First-principles data

Formula; Symmetry; Case; Method; Remark; Result
NbS4; C2/c; F on S's site, site 8f at 0.23 0.31 0.76; r2SCAN+rVV10 with HSE06 band edges; further charges may be stable; "0–0 transition energy for electron capture starting from charge state 0 1.11 eV; Franck–Condon shift for electron capture at charge 0 0.15 eV; ⟨ħω⟩ (e⁻ capture, initial q = 0) 36 meV; lower bound on the electron–phonon coupling strength (Huang–Rhys S) for electron capture at defect charge 0 4.3; classical barrier for nonradiative electron capture in the 0 charge state 1.51 eV; emission peak energy for radiative electron capture in charge state 0 0.96 eV"
B-niobium(V) oxide; C2/c; titanium at the niobium position (Ti_Nb); r2SCAN with HSE06 band edges; further charges may be stable; "0–0 transition energy for electron capture starting from charge state 0 3.16 eV; Franck–Condon shift for electron capture at charge 0 1.01 eV; ⟨ħω⟩ (e⁻ capture, initial q = 0) 57 meV; lower bound on the electron–phonon coupling strength (Huang–Rhys S) for electron capture at defect charge 0 17.7; classical barrier for nonradiative electron capture in the 0 charge state 1.15 eV; emission peak energy for radiative electron capture in charge state 0 2.15 eV"
ZnInPS; R3m; Zn vacancy; r2SCAN with HSE06 band edges; further charges may be stable; "0–0 transition energy for electron capture starting from charge state -1 0.97 eV; Franck–Condon shift for electron capture at charge -1 0.56 eV; ⟨ħω⟩ (e⁻ capture, initial q = -1) 19 meV; lower bound on the electron–phonon coupling strength (Huang–Rhys S) for electron capture at defect charge -1 30.3; classical barrier for nonradiative electron capture in the -1 charge state 0.07 eV"
BaPd(SO₄)₂; C2/m; fluorine at the oxygen position (F_O), 4i position, fractional coordinates 0.36, 0, 0.03; r2SCAN with HSE06 band edges; -; "no-phonon line energy for hole trapping by the defect in charge state 0 2.16 eV; reorganization energy for hole capture by the q = 0 defect 0.76 eV; average vibrational quantum for hole capture by a center of charge 0 70 meV; lower bound to the Huang-Rhys S factor for hole capture at a centre in charge state 0 10.9; classical hole capture barrier (q = 0) 0.64 eV; emission maximum assuming radiative hole capture by a center of charge 0 1.40 eV"
iridium trifluoride (IrF₃); R3̄c; interstitial copper (Cuᵢ); r2SCAN with HSE06 band edges; -; "no-phonon line energy for hole trapping by the defect in charge state 0 1.92 eV; reorganization energy for hole capture by the q = 0 defect 1.20 eV; emission maximum assuming radiative hole capture by a center of charge 0 0.72 eV; emission FWHM at 300 K for hole capture in charge state 0 0.60 eV"
alpha-zinc thioaluminate; -; iron at the zinc position (Fe_Zn); r2SCAN with HSE06 band edges; -; "0–0 transition energy for electron capture starting from charge state +1 2.11 eV; Franck–Condon shift for electron capture at charge +1 0.27 eV; ⟨ħω⟩ (e⁻ capture, initial q = +1) 48 meV; lower bound on the electron–phonon coupling strength (Huang–Rhys S) for electron capture at defect charge +1 5.7; classical barrier for nonradiative electron capture in the +1 charge state 3.05 eV; emission peak energy for radiative electron capture in charge state +1 1.83 eV"
Li2B6O9F2; Cc; Mg on Li's site, site 4a at 0.08 0.25 0.17; r2SCAN with HSE06 band edges; -; "no-phonon line energy for hole trapping by the defect in charge state -3 7.16 eV; reorganization energy for hole capture by the q = -3 defect 2.60 eV; average vibrational quantum for hole capture by a center of charge -3 67 meV; classical hole capture barrier (q = -3) 2.00 eV; emission maximum assuming radiative hole capture by a center of charge -3 4.56 eV; emission FWHM at 300 K for hole capture in charge state -3 1.06 eV"
rooseveltite (bismuth(III) arsenate); -; nitrogen at the oxygen position (N_O), Wyckoff position 4e at (0.36, 0.6, 0.03); r2SCAN with HSE06 band edges; -; "0–0 transition energy for electron capture starting from charge state 0 3.24 eV; Franck–Condon shift for electron capture at charge 0 1.34 eV; ⟨ħω⟩ (e⁻ capture, initial q = 0) 48 meV; lower bound on the electron–phonon coupling strength (Huang–Rhys S) for electron capture at defect charge 0 28.1; classical barrier for nonradiative electron capture in the 0 charge state 0.68 eV; emission peak energy for radiative electron capture in charge state 0 1.91 eV"
OsGa3; P42/mnm; Sn on Ga's site, site 8j at 0.35 0.35 0.27; r2SCAN with HSE06 band edges; further charges may be stable; "no-phonon line energy for hole trapping by the defect in charge state -1 0.85 eV; reorganization energy for hole capture by the q = -1 defect 0.34 eV; average vibrational quantum for hole capture by a center of charge -1 17 meV; lower bound to the Huang-Rhys S factor for hole capture at a centre in charge state -1 20.6; classical hole capture barrier (q = -1) 0.19 eV; emission maximum assuming radiative hole capture by a center of charge -1 0.51 eV"
K₄GeSe₄; P4̄3n; native selenium interstitial (Seᵢ); r2SCAN+rVV10 with HSE06 band edges; -; "0–0 transition energy for electron capture starting from charge state +1 2.54 eV; Franck–Condon shift for electron capture at charge +1 0.79 eV; emission peak energy for radiative electron capture in charge state +1 1.75 eV; PL FWHM (300 K, electron capture, initial charge +1) 0.48 eV"
ZnRhF5; C2/c; Li on Zn's site; r2SCAN with HSE06 band edges; further charges may be stable; "0–0 transition energy for electron capture starting from charge state 0 1.85 eV; Franck–Condon shift for electron capture at charge 0 0.88 eV; ⟨ħω⟩ (e⁻ capture, initial q = 0) 64 meV; lower bound on the electron–phonon coupling strength (Huang–Rhys S) for electron capture at defect charge 0 13.9; classical barrier for nonradiative electron capture in the 0 charge state 0.26 eV; emission peak energy for radiative electron capture in charge state 0 0.97 eV"
α-calcium silicon nitride; -; nickel at the calcium position (Ni_Ca), direct coordinates 0.24 0.51 0.57, Wyckoff symbol 8c; r2SCAN with HSE06 band edges; further charges may be stable; "0–0 transition energy for electron capture starting from charge state 0 2.60 eV; Franck–Condon shift for electron capture at charge 0 0.82 eV; ⟨ħω⟩ (e⁻ capture, initial q = 0) 66 meV; classical barrier for nonradiative electron capture in the 0 charge state 0.97 eV; emission peak energy for radiative electron capture in charge state 0 1.78 eV; PL FWHM (300 K, electron capture, initial charge 0) 0.59 eV"
double perovskite calcium orthotellurate; -; chlorine at the oxygen position (Cl_O), Wyckoff position 4e at (0.26, 0.73, 0.43); r2SCAN with HSE06 band edges; -; "no-phonon line energy for hole trapping by the defect in charge state 0 3.91 eV; reorganization energy for hole capture by the q = 0 defect 1.42 eV; average vibrational quantum for hole capture by a center of charge 0 68 meV; lower bound to the Huang-Rhys S factor for hole capture at a centre in charge state 0 20.8; classical hole capture barrier (q = 0) 1.10 eV; emission maximum assuming radiative hole capture by a center of charge 0 2.50 eV"
CsNb4Br11; Pmma; interstitial H; r2SCAN+rVV10 with HSE06 band edges; -; "0–0 transition energy for electron capture starting from charge state +1 0.92 eV; Franck–Condon shift for electron capture at charge +1 0.15 eV; emission peak energy for radiative electron capture in charge state +1 0.77 eV; PL FWHM (300 K, electron capture, initial charge +1) 0.23 eV"
monoclinic zirconium dioxide; -; interstitial copper (Cuᵢ); HSE; further charges may be stable; "0–0 transition energy for electron capture starting from charge state +2 2.79 eV; Franck–Condon shift for electron capture at charge +2 1.50 eV; ⟨ħω⟩ (e⁻ capture, initial q = +2) 61 meV; classical barrier for nonradiative electron capture in the +2 charge state 0.28 eV; emission peak energy for radiative electron capture in charge state +2 1.29 eV; PL FWHM (300 K, electron capture, initial charge +2) 0.78 eV"
gallium(III) oxide (Ga₂O₃); Pbcn; chromium at the gallium position (Cr_Ga); r2SCAN with HSE06 band edges; -; "0–0 transition energy for electron capture starting from charge state +1 2.39 eV; Franck–Condon shift for electron capture at charge +1 0.97 eV; ⟨ħω⟩ (e⁻ capture, initial q = +1) 76 meV; lower bound on the electron–phonon coupling strength (Huang–Rhys S) for electron capture at defect charge +1 12.8; classical barrier for nonradiative electron capture in the +1 charge state 0.52 eV; emission peak energy for radiative electron capture in charge state +1 1.42 eV"